DFT results

Sb4Se3Te3 (Cm), sheet, 2 layers | PBE+D3(BJ) | cleavage energy Ecl: 0.45 J/m²